Computed values

2H-WSe₂:V (P63/mmc, [V] = 3.2×10²⁰ cm⁻³, 2% of W sites), periodically doped bulk layered solid, neutral dopants, cell held at the pristine r2SCAN+rVV10 size and shape, no spin-orbit interaction | TASK on r²SCAN+rVV10 geometries (remark: the same calculation in HSE06 missed its lab check; the sampled k-points may miss some valleys) | optical effective mass of the holes 0.874 m_e | unscreened plasma energy 0.713 eV
SiGe (F-43m) with Ga on 3.7% of the Ge sites (8.7×10²⁰ cm⁻³), ordered alloy, periodic array of neutral dopants, at the undoped r2SCAN lattice, no spin-orbit coupling | LAK on r²SCAN geometries (remark: the same calculation in HSE06 missed its lab check) | optical effective mass of the holes 0.343 m_e | unscreened plasma energy 1.87 eV
heavily Zn-doped GaN (P6₃mc) at a doping level of 6.1×10²⁰ cm⁻³ (1.39% of Ga replaced), periodic dopants in charge state q = 0, undoped lattice parameters from r2SCAN, w/o SOC | TASK on r²SCAN geometries (remark: the same calculation in HSE06 missed its lab check; the mass is rough, as the band is strongly mixed) | optical effective mass of the holes 1.67 m_e | unscreened plasma energy 0.710 eV
SiGe (space group F-43m) doped with In to 1.5×10²¹ cm⁻³ (6.25% substitution of Ge), periodically doped ordered alloy, neutral impurities, r2SCAN cell parameters from before doping, excluding SOC | DFT (r2SCAN) (remark: the same calculation in HSE06 missed its lab check) | optical effective mass of the holes 0.352 m_e | unscreened plasma energy 2.39 eV
SiGe (F-43m) with Al on 1.56% of the Si sites (3.7×10²⁰ cm⁻³), ordered alloy, periodic array of neutral dopants, at the undoped r2SCAN lattice, no spin-orbit coupling | DFT (r2SCAN) (remark: the same calculation in HSE06 missed its lab check) | optical effective mass of the holes 0.306 m_e | unscreened plasma energy 1.29 eV
Al-doped Si (Fd-3m, 2.3×10²⁰ cm⁻³, 0.463 at.% substitutional Al), periodic dopants in charge state q = 0, undoped lattice parameters from r2SCAN, w/o SOC | TASK on r²SCAN geometries (remark: the same calculation in HSE06 missed its lab check) | optical effective mass of the holes 0.315 m_e | unscreened plasma energy 1.00 eV
InP (F-43m) with Ge replacing 3.7% of the P atoms (7.3×10²⁰ cm⁻³), periodic dopant array, charge state q = 0, cell fixed to the undoped r2SCAN+rVV10 lattice, no SOC | TASK on r²SCAN geometries (remark: the same calculation in HSE06 missed its lab check; the mass is rough, as the band is strongly mixed) | optical effective mass of the holes 0.517 m_e | unscreened plasma energy 1.39 eV
InP (space group F-43m) doped with Si to 1.2×10²¹ cm⁻³ (6.25% substitution of P), periodic dopant array, charge state q = 0, cell fixed to the undoped r2SCAN+rVV10 lattice, no SOC | LAK on r²SCAN geometries (remark: the same calculation in HSE06 missed its lab check; the mass is rough, as the band is strongly mixed) | optical effective mass of the holes 0.561 m_e | unscreened plasma energy 1.74 eV
SiGe (F-43m) with Ga replacing 3.12% of the Si atoms (7.3×10²⁰ cm⁻³), periodically doped ordered alloy, neutral impurities, r2SCAN cell parameters from before doping, excluding SOC | TASK on r²SCAN geometries (remark: the same calculation in HSE06 missed its lab check) | optical effective mass of the holes 0.294 m_e | unscreened plasma energy 1.85 eV
SiGe (F-43m) with Al replacing 3.7% of the Si atoms (8.7×10²⁰ cm⁻³), periodically doped ordered alloy, neutral impurities, r2SCAN cell parameters from before doping, excluding SOC | HSE06 on r²SCAN geometries (remark: this method missed its lab check) | optical effective mass of the holes 0.331 m_e | unscreened plasma energy 1.90 eV
2H-MoSe₂ (P63/mmc) substitutionally doped with phosphorus to 5.0×10²⁰ cm⁻³ (1.56% of the selenium sites), periodically doped bulk layered solid, neutral dopants, cell held at the pristine r2SCAN+rVV10 size and shape, no spin-orbit interaction | r²SCAN on r²SCAN+rVV10 geometries (remark: the same calculation in HSE06 missed its lab check; the mass is rough, as the band is strongly mixed; the sampled k-points may miss some valleys) | optical effective mass of the holes 1.19 m_e | unscreened plasma energy 0.764 eV
2H-MoS2 (P63/mmc) with Nb on 2% of the Mo sites (3.7×10²⁰ cm⁻³), bulk layered crystal, periodic array of neutral dopants, at the undoped r2SCAN+rVV10 lattice, no spin-orbit coupling | LAK on r²SCAN+rVV10 geometries (remark: the same calculation in HSE06 missed its lab check) | optical effective mass of the holes 0.795 m_e | unscreened plasma energy 0.800 eV
4H-SiC:B (P63mc, [B] = 3.0×10²¹ cm⁻³, 6.25% of Si sites), ordered array of neutral impurities on hexagonal (h) sites, 4 nearest-neighbor C, pure host's r2SCAN lattice, local symmetry 3m, spin-orbit coupling neglected | DFT (r2SCAN) (remark: the same calculation in HSE06 missed its lab check; another form is close in energy, and other methods may prefer it) | optical effective mass of the holes 1.16 m_e | unscreened plasma energy 1.90 eV
2H-MoS₂ (P63/mmc) substitutionally doped with niobium to 7.7×10²⁰ cm⁻³ (4.17% of the molybdenum sites), periodically doped bulk layered solid, neutral dopants, cell held at the pristine r2SCAN+rVV10 size and shape, no spin-orbit interaction | LAK on r²SCAN+rVV10 geometries (remark: the same calculation in HSE06 missed its lab check) | optical effective mass of the holes 0.881 m_e | unscreened plasma energy 1.10 eV
Si3Ge (P-4m2) with B on 4.17% of the Si sites (1.5×10²¹ cm⁻³), ordered alloy, periodic array of neutral dopants, site beside 4 Si, at the undoped r2SCAN lattice, site symmetry -42m, no spin-orbit coupling | DFT (r2SCAN) (remark: the same calculation in HSE06 missed its lab check; another form is close in energy, and other methods may prefer it) | optical effective mass of the holes 0.375 m_e | unscreened plasma energy 2.35 eV
2H-MoS2 (P63/mmc) with Ta on 4.17% of the Mo sites (7.7×10²⁰ cm⁻³), bulk layered crystal, periodic array of neutral dopants, at the undoped r2SCAN+rVV10 lattice, no spin-orbit coupling | TASK on r²SCAN+rVV10 geometries (remark: the same calculation in HSE06 missed its lab check) | optical effective mass of the holes 0.860 m_e | unscreened plasma energy 1.11 eV